Simulation summary

Q: What does r2SCAN+D3(BJ)-ATM give for a (11-20)-oriented calcium hafnate surface (space group R-3) (5.5 Å slab)?
A: The calculated bandgap is 4.3 eV.

Q: What does HSE06 hybrid DFT give for the (10-10) surface of YPo (space group Fm-3m) (5.1 Å film)?
A: The calculated bandgap is 0.7 eV.

Task: estimate the HSE06 hybrid DFT result for the (010) face of Ba₅RhAu₂ intermetallic (space group Pbam) (13.4 Å slab).
Answer: calculated bandgap 0.0 eV

Task: estimate the HSE06 hybrid DFT result for Cd5HgTe6 (space group C2).
Answer: calculated bandgap 1.2 eV

Q: What does HSE06 hybrid DFT give for the (001) face of CaMgIn intermetallic (space group Pnma) (13.1 Å slab)?
A: The calculated bandgap is 0.0 eV.

Task: estimate the HSE06 hybrid DFT result for the (100) surface of AuAsTe (space group C2/m) (5.7 Å film).
Answer: calculated bandgap 1.5 eV

Task: estimate the HSE06 hybrid DFT result for the (11-20) surface of Pb4SnSSe4 (space group R3m) (8.5 Å film).
Answer: calculated bandgap 1.6 eV

Task: estimate the HSE06 hybrid DFT result for the (001) face of ZrIr intermetallic (space group Cmcm) (4.3 Å slab).
Answer: calculated bandgap 0.0 eV

Task: estimate the MVS result for tantalum vanadium nitride (TaV₂N) (space group C2/m).
Answer: calculated bandgap 0.0 eV

Q: What does HSE06 hybrid DFT give for the (001) face of Cu₈Sn intermetallic (space group I4/mmm) (5.6 Å slab)?
A: The calculated bandgap is 0.0 eV.

Task: estimate the GGA-PBEsol result for CeCo2Ge2 (space group I4/mmm).
Answer: calculated bandgap 0.0 eV

Task: estimate the r2SCAN+rVV10 result for manganese cobalt selenide (MnCo₂Se₆) (space group C2/m).
Answer: calculated bandgap 0.0 eV

Task: estimate the HISS+SOC result for the (11-20) surface of Ca2AuO2Br (space group R-3m) (3.8 Å film).
Answer: calculated bandgap 3.8 eV

Q: What does vdW-DF3-opt2 give for a (100)-cut slab of BaCaZn intermetallic (slab thickness of about 14 Å, indexed in the ordered cell, Ca atoms nearest the surface replaced with Mg)?
A: The calculated bandgap is 0.0 eV.

Q: What does HSE06 hybrid DFT give for NaBaSrO6At (space group F-43m)?
A: The calculated bandgap is 2.9 eV.

Task: estimate the r2SCAN+D3(BJ) result for a sheet of NbMo3S8 (space group Cm) (2 layers).
Answer: calculated bandgap 0.0 eV